CrMo2WN4 in P3m1, No. 156, substitutional Sn impurity at the Cr site (site 1 of 2), 25% Sn by PBEsol+DMFT => largest screened d-shell local moment in the paramagnetic phase 2.266 μ_B, highest instantaneous on-site magnetic moment of the d electrons 2.693 μ_B
Cu2Sb-type manganese aluminum germanide, substitutional Si impurity at the Mn site, 25% Si by PBEsol+DMFT => largest screened d-shell local moment in the paramagnetic phase 1.314 μ_B, highest instantaneous on-site magnetic moment of the d electrons 2.224 μ_B
HfSi2, (0001) film, about 11 Å thick, with V for the outermost Hf by PBEsol+DMFT => largest screened d-shell local moment in the paramagnetic phase 0.901 μ_B, highest instantaneous on-site magnetic moment of the d electrons 2.128 μ_B, mass enhancement m*/m 1.488
manganese ditelluride (MnTe2) in P-3m1, No. 164, sheet, 3 layers by PBEsol+DMFT => largest screened d-shell local moment in the paramagnetic phase 3.308 μ_B, highest instantaneous on-site magnetic moment of the d electrons 3.508 μ_B
RhLaGe(0 0 1) in C2/m, No. 12, 5.2 Å film by PBEsol+DMFT => largest screened d-shell local moment in the paramagnetic phase 0.032 μ_B, highest instantaneous on-site magnetic moment of the d electrons 1.194 μ_B, mass enhancement m*/m 1.018
Mn2GaGe in I4mm by PBEsol+DMFT => largest screened d-shell local moment in the paramagnetic phase 0.502 μ_B, highest instantaneous on-site magnetic moment of the d electrons 2.054 μ_B, mass enhancement m*/m 1.587
Fe2IrAl3 in P4/mmm, (110) surface, 8.2 Å film by PBEsol+DMFT => largest screened d-shell local moment in the paramagnetic phase 1.717 μ_B, highest instantaneous on-site magnetic moment of the d electrons 2.213 μ_B, mass enhancement m*/m 2.913
Mn8Si in I4/mmm by PBEsol+DMFT => largest screened d-shell local moment in the paramagnetic phase 0.545 μ_B, highest instantaneous on-site magnetic moment of the d electrons 2.093 μ_B
Fe3As in Pm-3n, No. 223 by PBEsol+DMFT => largest screened d-shell local moment in the paramagnetic phase 1.843 μ_B, highest instantaneous on-site magnetic moment of the d electrons 2.365 μ_B
HMnNiO3 in Cmc21, No. 36, neutral vacant Mn site, 24-atom cell by PBEsol+DMFT => largest screened d-shell local moment in the paramagnetic phase 2.922 μ_B, highest instantaneous on-site magnetic moment of the d electrons 3.119 μ_B
GaMn3 in Pm-3m, No. 221 by PBEsol+DMFT => largest screened d-shell local moment in the paramagnetic phase 1.858 μ_B, highest instantaneous on-site magnetic moment of the d electrons 2.603 μ_B
V2Ta2CN3(11-20) in P3m1, No. 156, 4.7 Å film by PBEsol+DMFT => largest screened d-shell local moment in the paramagnetic phase 0.559 μ_B, highest instantaneous on-site magnetic moment of the d electrons 1.779 μ_B, mass enhancement m*/m 1.290